At the MS1 level, the (100) surface of TiNi4Cu3 (space group I4/mmm) (9.1 Å film) shows a work function of 4.48 eV.
At the BEEF-vdW level, t-selenium (remark: doubtful: it relaxed to a cell whose proportions differ from the given one's by over 8%) shows a calculated widest gap near the Fermi level of 1.206 eV and a calculated gap between filled and empty levels of 1.206 eV. Experimentally, it has a band gap of 1.8 eV (grey (trigonal)).
At the GGA-PBEsol level, CoPt$_{3}$Ni$_{2}$ (space group Cmmm, #65) shows a longitudinal speed of sound in a polycrystal of 4.977 km/s, a transverse speed of sound in a polycrystal of 2.642 km/s and an elastic Debye temperature of 375.0 K.
According to r²SCAN, a neutral Pt-on-Co antisite defect in TiCoPtAl (space group R3m, #160) (32-atom cell) has a mean outward shift of the defect site's first shell of neighbours of 0.032 Å and a largest shift of a host atom of 0.039 Å.
According to rev-vdW-DF2, a two-dimensional (2D) nanosheet of BiSbS$_{3}$ (space group C2/m, #12) (2 layers) has a calculated band gap of 0.79 eV.
At the r²SCAN+rVV10 level, a neutral Se-on-Pt antisite defect (site 1 of 5) in Pt$_{5}$SSe$_{8}$Te (space group P3m1, #156) (45-atom cell) shows a density of states within about 0.4 eV of the Fermi level of 0.226 states/eV per atom.
At the GGA-PBEsol level, the (110) face of FeZn$_{2}$ (space group Cmcm, #63) (10.2 Å film) shows a mean distance to the nearest neighbour of 2.454 Å, a distance between the film's outermost nuclei of 9.488 Å and a shortest distance between two atoms of 2.390 Å.
According to r²SCAN+D3(BJ), a two-dimensional (2D) nanosheet of ordered WSe$_{1.5}$Te$_{0.5}$ (space group Pm, #6) (2 layers) has a cleavage energy of 0.41 J/m².